Computed values

Formula  Space group  Case  Method  Remark  Result
In6NSb5  Pmmm  -  r2SCAN meta-GGA  -  R(589 nm) 74.32 %; n(589 nm) 2.510; n(193 nm) 0.403; optical constant k at λ = 193 nm 2.016
SrCa2Sc4O9  R32  -  GGA-PBEsol  -  E_form -3.37 eV atom⁻¹
MoAl2  I4/mmm  -  HSE06 hybrid DFT  without LO-TO splitting  highest optical phonon frequency at Γ 317 cm^-1
Zr3GeO8  I-42m  +2.4% shear strain between [001] and [110]  GGA-PBEsol  -  strain energy 0.642 meV/atom; shear stress component 0.786 GPa
Mg2Pb3S3Se2  R-3m  -  PET-OMat-S (machine-learned potential)  -  second-order elastic constant C44 38.51 GPa; VRH Poisson's ratio 0.268; polycrystalline longitudinal elastic wave velocity v_l 3.908 km/s; shear sound speed (polycrystalline) 2.200 km/s; Θ_D (elastic) 251.2 K
Ge7C  P-43m  biaxially strained by -1.6% in the (111) plane  GFN1-xTB (tight binding)  -  average DOS within approximately ±0.2 eV of the Fermi level 0.098 states/eV per atom; strain energy 5.174 meV/atom; mean in-plane stress (negative in compression) -2.453 GPa
NbPd2Al  P63/mmc  -  MS-B86bl  doubtful: it includes the strain energy of another functional's geometry  E_form -0.55 eV atom⁻¹
AlBN2  P3m1  -  PET-OMat-S (machine-learned potential)  -  V/N 8.4 Å³/atom
Li2CdSiS3Te  Cm  -  GGA-PBEsol  -  CBM effective mass 0.24 m0
Ti2Ag  I4/mmm  [100] axis strained uniaxially by -0.75%  r2SCAN meta-GGA  -  V/N 17.0 Å³/atom
MgMoF6  P-31c  biaxially strained by -0.8% in the (0001) plane  GGA-PBEsol  -  V/N 12.9 Å³/atom
Mn3Fe2Ni2  Imm2  at 20 gigapascals  GGA-PBEsol  doubtful  V/N 9.6 Å³/atom
LiScTi2O6  R3  -  r2SCAN+rVV10  -  CBM effective mass 1.64 m0
CoMn  P3m1  biaxially strained by -2.4% in the (10-10) plane  r2SCAN-L  -  calculated E_g 0.00 eV
SrBiFeZrO6  R3  -  PET-OMat-S (machine-learned potential)  not the ground state  second-order elastic constant C44 57.68 GPa; VRH Poisson's ratio 0.285; polycrystalline longitudinal elastic wave velocity v_l 5.482 km/s; shear sound speed (polycrystalline) 3.005 km/s; Θ_D (elastic) 417.1 K
CsFeF6  R-3m  -  HSE06 hybrid DFT  -  CBM effective mass 2.49 m0
ZnCuSi2O6  R3  -  MACE-MPA-0 (machine-learned potential)  without LO-TO splitting  highest optical phonon frequency at Γ 721 cm^-1
Zr4SiN5  R-3m  at 4 gigapascals  r2SCAN meta-GGA  -  relative volume variation -1.573 %
Nb4MgC2As  P-6m2  at the lattice parameters of Nb4ZnC2As  GGA-PBEsol  -  average DOS within approximately ±0.2 eV of the Fermi level 0.317 states/eV per atom
Cr3Co  Pm-3n  [001] axis strained uniaxially by +1.6%  mBEEF  -  magnetic moment 0.67 Bohr magnetons per atom
CdAl2O4  P-42m  on the lattice of CdGa2O4  TM  -  calculated lowest direct band-gap energy E_dir 2.111 eV
orthorhombic MgSiN2  Pna21  [001] axis strained uniaxially by +1.6%  HSE06 hybrid DFT  -  CBM effective mass 0.36 m0
Ag2AsOF5  Imm2  -  r2SCAN meta-GGA  -  median of the optical transition energies 10.63 eV
W4Ge3Si5  Cm  -  GGA-PBEsol  -  V/N 14.0 Å³/atom